Simulation summary

* InS (010) on a Si (111) substrate, lattice match 2: r2SCAN+rVV10 with HSE06 band edges valence band lineup (InS measured from Si) -0.445 eV, conduction band lineup (InS measured from Si) 0.327 eV